Simulation summary

4H-SiC in P63mc, S on C's site next to Ti on Si's site, 4H polytype, charge +2, on the C site with 4 Si at 1.89 Å and the Si site with 4 C at 1.88 to 1.89 Å, atom: S with 3 Si at 2.19 Å and 1 Ti at 2.46 Å, part of the defect / r2SCAN ΔSCF (remark: such values missed their lab check, which had only other elements) / S 2p XPS chemical shift vs. S on the C site (q = +2) -0.47 eV / initial-state contribution to the S 2p core-level shift relative to substitutional S on the C site in charge state +2 -0.44 eV / final-state contribution to the S 2p core-level shift relative to S on the C site in charge state +2 -0.03 eV
Ge, sulfur-boron pair (S_Ge–B_Ge), at the measured lattice, charge +1, atom: S with 3 Ge at 2.43 Å and 1 B at 3.10 Å, part of the defect / r2SCAN ΔSCF (remark: such values missed their lab check, which had only other elements; one k-point can split like atoms by about 0.3 eV) / S 2p XPS chemical shift vs. S on the Ge site (q = 0) 0.58 eV / initial-state contribution to the S 2p core-level shift relative to substitutional S on the Ge site in charge state 0 0.57 eV / final-state contribution to the S 2p core-level shift relative to S on the Ge site in charge state 0 0.01 eV
zinc-blende ZnS, hydrogen at an interstitial site (H_i), charge -1, atom: S with 4 Zn at 2.31 to 2.67 Å, 4.5 Å from the defect / HSE06 ΔSCF on r2SCAN geometries (remark: such values missed their lab check, which had only other elements) / ΔEB(S 2p) relative to the perfect crystal -0.69 eV
BN in F-43m, S on N's site next to interstitial H, charge 0, atom: S with 4 B at 1.77 to 2.00 Å, part of the defect / PBEsol ΔSCF on r2SCAN geometries (remark: such values missed their lab check, which had only other elements) / S 2p XPS chemical shift vs. S on the N site (q = +1) -1.65 eV